{"compound": "tetragonal cadmium gallium oxide (CdGa2O4)", "space_group": "P-42m, no. 111", "method": "optB88-vdW", "remark": "doubtful", "harmonic mean of the directional hole effective masses [m_e]": 0.765}
{"compound": "cubic strontium hexafluorozirconate (SrZrF6)", "space_group": "Fm-3m, no. 225", "system": "using the SrTiF6 cell parameters", "method": "LDA", "remark": "doubtful", "harmonic mean of the directional hole effective masses [m_e]": 5.046}
{"compound": "Ca3YNP2", "space_group": "Immm", "method": "r2SCAN+rVV10", "harmonic mean of the directional hole effective masses [m_e]": 0.305}
{"compound": "monoclinic BiAlAg2O4", "space_group": "P2/m, no. 10", "method": "GGA-PBEsol", "remark": "doubtful", "harmonic mean of the directional hole effective masses [m_e]": 0.829}
{"compound": "rhombohedral ordered Mg0.25Cd0.5Zn0.25Te", "space_group": "R3m, no. 160", "system": "R3m-ordered, unlike-pair fraction 30%", "method": "GGA-PBEsol", "harmonic mean of the directional hole effective masses [m_e]": 0.247, "relative energy taking the R3m atomic ordering with 40% unlike-species pairs as zero [meV atom⁻¹]": 0.835}
{"compound": "monoclinic LiYBaSe3", "space_group": "P21/m, no. 11", "method": "LDA", "harmonic mean of the directional hole effective masses [m_e]": 0.791}
{"compound": "wurtzite zinc monoxide", "space_group": "P63mc, no. 186", "system": "(10-10) in-plane biaxial strain of -1.2%", "method": "GGA-PBEsol", "harmonic mean of the directional hole effective masses [m_e]": 0.436, "E(ε) − E(0) [meV atom⁻¹]": 2.385, "mean in-plane normal stress in the tension-positive convention [GPa]": -2.147, "experimental value": "unstrained ZnO (wurtzite, P63mc): hole mass = 0.59 m_e"}
{"compound": "rhombohedral LaAlO3", "space_group": "R-3c", "method": "r²SCAN", "remark": "doubtful", "harmonic mean of the directional hole effective masses [m_e]": 1.625}
{"compound": "monoclinic SnPb2CdS4", "space_group": "C2/m, no. 12", "method": "GGA-PBEsol", "harmonic mean of the directional hole effective masses [m_e]": 0.290, "GH [GPa]": 26.38, "polycrystalline Young's modulus (Hill) [GPa]": 69.59, "Poisson's ratio νH in the Hill approximation": 0.319, "longitudinal wave speed cL in a polycrystal [km s⁻¹]": 3.822}
{"compound": "monoclinic MoSeTe", "space_group": "Cm, no. 8", "system": "(100) in-plane biaxial strain of -1%", "method": "r2SCAN+rVV10", "remark": "doubtful", "harmonic mean of the directional hole effective masses [m_e]": 1.377}
{"compound": "triclinic C2Cl16Si6", "space_group": "P-1, no. 2", "system": "under an applied pressure of 1.5 GPa", "method": "rVV10", "remark": "doubtful", "harmonic mean of the directional hole effective masses [m_e]": 2.902}
{"compound": "Sr4ZnCdSi4O2S12", "space_group": "P-4", "system": "+3% uniaxial strain along [100], other dimensions held", "method": "r2SCAN+D3(BJ)-ATM", "harmonic mean of the directional hole effective masses [m_e]": 1.513, "E(ε) − E(0) [meV atom⁻¹]": 5.296, "uniaxial stress σ (positive in tension) [GPa]": 2.451}